DFT results

| formula | space group | case | functional | remark | result |
|---|---|---|---|---|---|
| an isolated pair of neutral K and Co atoms | - | lowest electronic state found, relative to the separate atoms | scalar-relativistic MP2 | not checked against measurements | interaction energy (1.1 Å apart) 36.18 eV; interaction energy (1.8 Å apart) 1.041 eV; interaction energy (2 Å apart) 0.577 eV; interaction energy (2.2 Å apart) -0.183 eV; interaction energy (2.4 Å apart) -0.657 eV |
| one hydrogen atom on defect-free free-standing hexagonal bilayer SiO2 | - | at the transition state for passing through | r²SCAN+rVV10 | - | distance from the sheet's mid-plane 2.50 Å; Bader charge of H 0.01 e; magnetic moment in the PAW sphere of H 0.38 μB; shortest distance from the guest H to the sheet's O 2.65 Å; shortest distance from the guest H to the sheet's Si 3.15 Å; largest displacement of an atom of the sheet 0.03 Å |
| gaseous AlMe2Cl(NH2Me) | - | - | PBE0-D3(BJ) | - | Al-C distance (centre to ligand) 1.961 Å; Al-Cl distance (centre to ligand) 2.170 Å; Al-N distance (centre to ligand) 2.041 Å; intrinsic atomic orbital charge on the central Al 1.05 e; Bader charge on the central Al 2.37 e |
| fluorinated m-HfO2(-111) (18.3 F/nm²) | - | one impact of a neutral 50 eV Ar atom, incident along the normal, aimed at a point 0.1 Å from the middle of the widest gap between the top atoms, on a line that passes 1.73 Å from F 1.0 Å above the top and 1.85 Å from F 0.3 Å above the top, slab at 0 K | r²SCAN molecular dynamics | not checked against measurements; a longer run might end differently; one trajectory, not a mean | number of the slab's bonds left broken (between the atoms that remain, after relaxing) 0.00 |
| β-Si3N4(0001) surface bearing 6.0 NH2 and 6.0 NH per nm², with adsorbed HCHO | - | coverage 0.67 per nm², intact | r²SCAN+rVV10 | not checked against measurements; at best metastable, as a reacted form is lower in r2SCAN+rVV10 | adsorption energy (negative if bound) -0.40 eV |
| AlRu | #221 | Al substituting for Ru and paired with an Ru self-interstitial, lowest such form found | r²SCAN + dilute-defect thermodynamics | not checked against measurements; uses lower magnetic states in which it wasn't relaxed | effective (Arrhenius) formation energy at 300 °C (stoichiometric crystal) 5.19 eV; effective (Arrhenius) formation energy at 300 °C (0.2 at.% excess Al) 4.70 eV; effective (Arrhenius) formation energy at 300 °C (0.2 at.% excess Ru) 5.67 eV |
| a (001) superlattice of rutile TiO2 and HfO2 | - | 3 and 1 cation planes in turn, stress-free, space group Imma, the ideal rutile cell's axes a ≤ b | DFT (PBEsol) | not checked against measurements | lattice constant a 4.664 Å; lattice constant b 4.664 Å; lattice constant c 3.020 Å; volume per formula unit 32.83 Å³; largest deviation of a cell angle from 90° 1.2 degrees |
| the gas-phase dissociative electron attachment e⁻ + SiClBrI2 → SiBrI2⁻ + Cl | - | - | CCSD(T)//ωB97X-D3(BJ) | not checked against measurements | thermochemical threshold energy at 0 K 1.12 eV |
| parallel bilayer of PtSe2 on GaSe in AbbA AbC stacking | - | sites lettered from the bottom, anions in capitals, strained to a common lattice | r²SCAN+rVV10 | not checked against measurements | energy relative to AbbA BcA stacking 77.66 meV per unit cell; interlayer spacing between the facing atomic planes 3.897 Å; electrostatic potential step (vacuum above minus below) -68.0 mV |
| TiN | #225 | surface step with line direction [011] on the (100) plane, unreconstructed, one layer high, from the vicinal (9 -1 1) surface with terraces 13.4 Å wide, lowest-energy edge termination in PBEsol at midway chemical potentials, whose least coordinated atom is N with 3 neighbours, with 0.5 more N atoms per period than the crystal and its terraces would have, mean over the N atoms with 5 neighbours within 2.53 Å | DFT (PBEsol) | - | outward displacement from the bulk site (normal to the vicinal surface) 0.03 Å; mean change in its bond lengths from the bulk 0.3 % |
| O2* on O-precovered Ru(0001), 9.8 O nm⁻² | - | 1.02 nm² cell | rev-vdW-DF2 | this method missed its lab check on clean surfaces | adsorption energy (negative if bound) -1.36 eV |
| low-density amorphous structure of InGaZnO4 at 5.24 grams per cubic centimetre | - | O atom (bonded to 1 In, 1 Ga and 1 Zn at 1.85 to 2.01 Å), defect-free, quenched sample 6 | r2SCAN meta-GGA | such values missed their lab check; a learned potential made the glass | quadrupole coupling C_Q of ¹⁷O 4.97 MHz; field-gradient asymmetry η 0.37 |